Simulation summary

With r2SCAN, we obtain for Na3PbIn3O8 (R-3m) an average electron effective mass of 0.34 m0.
Calculations on Ca3Ag2In9 (Immm) with r2SCAN yield a Ca 3d partial density of states at the Fermi level per eV per Ca atom of 0.24, an Ag 4d partial density of states at the Fermi level per eV per Ag atom of 0.037, an In 5s partial density of states at the Fermi level per eV per In atom of 0.050 and an In 5p partial density of states at the Fermi level per eV per In atom of 0.19.
With r2SCAN, we obtain for La2Pt3Al5 (Ibam) a real part ε_1 of the complex permittivity for 633 nm light of 0.88 and an imaginary relative permittivity (2nk) at 633 nm of 14.
Calculations on Dion–Jacobson RbPrNb₂O₇ (Imma) with r2SCAN yield a mean Bader atomic volume of rubidium of 27.6 Å^3, a mean Bader atomic volume of praseodymium of 16.2 Å^3, a mean Bader atomic volume of niobium of 9.3 Å^3 and a mean Bader atomic volume of oxygen of 14.9 Å^3.
With HSE06, we obtain for Ge₄Te₉ (Pca2₁) a theoretical smallest valence-to-conduction band separation at the same k-point of 1.12 eV, a theoretical E_gap with SO coupling of 1.00 eV and a theoretical SOC-corrected minimum direct gap of 1.00 eV.
With r2SCAN+rVV10, we obtain for Cs₂RbTl₂Br₇ (I4/mmm) a total DOS at the Fermi energy calculated with SOC of 0.19 per eV per atom.
With r2SCAN+rVV10, we obtain for BaGdAuSe₃ (Cmcm) a magnetic moment per atom of 0.00 Bohr magnetons per atom.
With r2SCAN, we obtain for Ba₆Zn₂Ga (Immm) a magnetic moment per atom of 0.07 Bohr magnetons per atom.
With r2SCAN, we obtain for MgCu₆In (Amm2) a spectral position of the reflectivity minimum of 460 nm and a R at the reflectance dip of 49 %.
Calculations on Ag₅PS₄Cl₂ (Amm2) with r2SCAN yield a pressure coefficient of the band gap dE_g/dP of 42.5 meV/GPa, a theoretical band-gap deformation potential dE_g/d ln V of -2.05 eV and a hydrostatic bulk modulus of 48.3 GPa.
Calculations on Mg2Rh2Ge (P4/mbm) with r2SCAN yield a stiffness coefficient c11 of 203 GPa, a stiffness coefficient c12 of 159 GPa, a stiffness coefficient c13 of 66.9 GPa, a stiffness coefficient c33 of 151 GPa, a stiffness coefficient c44 of 44.5 GPa and a stiffness coefficient c66 of 79.7 GPa.
With r2SCAN, we obtain for Li₇SbO₆ (P1) a hole mass m_h at 22° off the b-axis of 5.3 m0, a hole effective mass along a direction 14° from [11̄1] of 10 m0 and a hole effective mass along a direction 21° from [11̄1̄] of 13 m0.
Calculations on CuAu₂Zn (P4/mmm) with r2SCAN yield an imaginary part of the interband dielectric function at 0.5 eV of 48, an imaginary part of the interband dielectric function at 0.75 eV of 21, an imaginary part of the interband dielectric function at 1 eV of 7.6, an imaginary part of the interband dielectric function at 1.25 eV of 3.6, an imaginary part of the interband dielectric function at 1.5 eV of 2.2 and an imaginary part of the interband dielectric function at 2 eV of 2.0.
With r2SCAN, we obtain for CaLaPdGa (F-43m) a N(E_F) of 0.74 per eV per atom.
Calculations on Y₂Pd₅Ag (Pbam) with r2SCAN yield a reflectivity for light of wavelength 450 nm of 57 %, a reflectivity for light of wavelength 550 nm of 54 %, a reflectivity for light of wavelength 633 nm of 52 % and a reflectivity for light of wavelength 650 nm of 52 %.
With r2SCAN+rVV10, we obtain for PbHg2S2I2 (P4/mbm) a cell volume per atom of 30.3 Å3/atom.